reactant complex of the gas-phase protolysis Cu(P(CH3)3)(acac) + CH3OH → Cu(P(CH3)3)(CH3O) + Hacac, singlet; Hacac: acetylacetone (enol), acac: acetylacetonate; PW6B95-D3(BJ)//ωB97X-D3(BJ) (remark: not checked against measurements); relative enthalpy ΔH at 298 K (isolated reactants taken as zero): -42.9 kJ/mol
Si-Si bond cleavage in Si(OH)3-SiH2F (a cluster model of silicon) by F⁻ in aqueous solution, 3 extra explicit H2O, [etchant] = 1 M, associative pathway; ωB97M-V/SMD//B3LYP-D4 (remark: this method missed its lab check); gas-phase electronic term ΔE‡_gas of the Gibbs energy of activation at 25 °C: -127.7 kJ/mol; continuum solvation contribution to the Gibbs energy of activation at 25 °C: 106.2 kJ/mol; ΔZPE‡ at 25 °C: 10.1 kJ/mol; thermal enthalpy term ΔH‡_therm of the Gibbs energy of activation at 25 °C: -2.4 kJ/mol; -TΔS term in the Gibbs free energy barrier at 25 °C: 57.8 kJ/mol
pristine (001) facet of anatase TiO2, etch step CH3F(g) → CH3 (on 1 O) + F (on 1 Ti), with the surface's Ti-O parted (CH3F breaking its C-F bond), 1.28 nm^2 surface supercell; r²SCAN+rVV10 (remark: the saddle covers only a later part of the step; the surface is metastable, as it has a lower form); fluorine-carbon distance in the transition-state geometry, for the bond that breaks: 1.99 Å; ω_imag at the TS, lower bound on its absolute value: 572 1/cm
gaseous Zr(NHtBu)(OMe)3, name: (tert-butylamido)trimethoxozirconium; ωB97X-D3(BJ); largest O–Zr–O bond angle: 111 deg